{"formula": "Cu2GeTe3", "sg": "Imm2", "xc": "PBEsol", "minimum optical phonon frequency ω_min at the Γ point (imaginary modes negative) [cm⁻¹]": 46.15}
{"formula": "Ga2InSb3", "sg": "P63mc, hexagonal", "xc": "r2SCAN", "minimum optical phonon frequency ω_min at the Γ point (imaginary modes negative) [cm⁻¹]": 26.02, "orientation-averaged phonon thermal conductivity at 300 K [W/(m K)]": 13.00, "lattice thermal conductivity κ⊥ (normal to c) at 300 K [W/(m K)]": 14.66, "isotropic average of the lattice thermal conductivity tensor at 300 K in the absence of isotopic disorder [W/(m K)]": 13.17}
{"formula": "AsBa2F2SbZn2", "sg": "P4mm, tetragonal", "xc": "vdW-DF-cx", "remark": "doubtful", "minimum optical phonon frequency ω_min at the Γ point (imaginary modes negative) [cm⁻¹]": 40.61}
{"formula": "Cu2NbNi", "sg": "P4mm, tetragonal", "xc": "r2SCAN", "minimum optical phonon frequency ω_min at the Γ point (imaginary modes negative) [cm⁻¹]": 146.4}
{"formula": "Al3C2NTi6", "sg": "Cm, monoclinic", "case": "biaxial ε∥ = +2.4%, (010) plane", "xc": "HSE06", "minimum optical phonon frequency ω_min at the Γ point (imaginary modes negative) [cm⁻¹]": 157.6}
{"formula": "In5N4Sb", "sg": "I-4, tetragonal", "xc": "GFN1-xTB (tight binding)", "minimum optical phonon frequency ω_min at the Γ point (imaginary modes negative) [cm⁻¹]": 40.17}
{"formula": "CdS", "sg": "R3m", "xc": "r2SCAN", "minimum optical phonon frequency ω_min at the Γ point (imaginary modes negative) [cm⁻¹]": 38.55, "ε∞ (isotropic average)": 5.433, "zero-frequency electronic refractive index (directional average)": 2.331, "experiment": "CdS (P63mc): electronic permittivity = 5.24, refractive index = 2.44"}
{"formula": "As3Ca4Cu4Sb", "sg": "I4mm, tetragonal", "case": "pressurized to 20 GPa", "xc": "PBEsol", "minimum optical phonon frequency ω_min at the Γ point (imaginary modes negative) [cm⁻¹]": 81.47}
{"formula": "CaGe4O9", "sg": "C2, monoclinic", "case": "biaxial ε∥ = +1%, (010) plane", "xc": "r2SCAN", "minimum optical phonon frequency ω_min at the Γ point (imaginary modes negative) [cm⁻¹]": 99.13, "ε∞ (isotropic average)": 3.282, "zero-frequency electronic refractive index (directional average)": 1.812}
{"formula": "As2In5N2P", "sg": "R3m, rhombohedral", "case": "biaxial ε∥ = +0.8%, (0001) plane", "xc": "PET-OMAD-S (machine-learned potential)", "minimum optical phonon frequency ω_min at the Γ point (imaginary modes negative) [cm⁻¹]": 31.35}
{"formula": "AsGa2In2Sb3", "sg": "P3m1, trigonal", "case": "biaxial ε∥ = -3%, (0001) plane", "xc": "PBEsol", "minimum optical phonon frequency ω_min at the Γ point (imaginary modes negative) [cm⁻¹]": 28.12}
{"formula": "InMg7", "sg": "P-6m2, hexagonal", "xc": "BEEF-vdW", "minimum optical phonon frequency ω_min at the Γ point (imaginary modes negative) [cm⁻¹]": 79.58}
{"formula": "stannite Cu2ZnSiTe4", "sg": "I-42m", "case": "-1.2% biaxial strain in the (100) plane", "xc": "r2SCAN", "minimum optical phonon frequency ω_min at the Γ point (imaginary modes negative) [cm⁻¹]": 55.51}
{"formula": "strontium metasilicate", "sg": "R-3, rhombohedral", "xc": "HSE06", "minimum optical phonon frequency ω_min at the Γ point (imaginary modes negative) [cm⁻¹]": 143.9}
{"formula": "CdHgSeTe", "sg": "P3m1, trigonal", "xc": "PBEsol", "minimum optical phonon frequency ω_min at the Γ point (imaginary modes negative) [cm⁻¹]": 19.13}
{"formula": "ordered Sn0.25Ge0.75C2", "sg": "P3m1, trigonal", "xc": "PBEsol", "minimum optical phonon frequency ω_min at the Γ point (imaginary modes negative) [cm⁻¹]": 66.39}